Computed values

a free-standing (100) film of 7 cation layers cut from rock salt (Fm-3m) MgO, 3×3 cell, bare, doped with 1 Ca for Mg per 79 Å² cell, dopants in the outermost cation layer by LDA on r2SCAN+rVV10 geometries (remark: the same calculation in r2SCAN+rVV10 missed its lab check) => segregation energy from the film's middle (negative if favorable) -0.982 eV per Ca
a free-standing (001) film of 6 cation layers cut from polar orthorhombic (Pca21) HfO2, polar axis c, 1×2 cell, with 2 × (OH⁻ added on the positive face and H⁺ added on the negative face), doped with 1 Ca for Hf and 1 O vacancy per 52 Å² cell, dopants in the outermost cation layer at the polarization's negative face by r2SCAN on r2SCAN+rVV10 geometries (remark: the same calculation in r2SCAN+rVV10 missed its lab check) => segregation energy from the film's middle (negative if favorable) -0.800 eV per Ca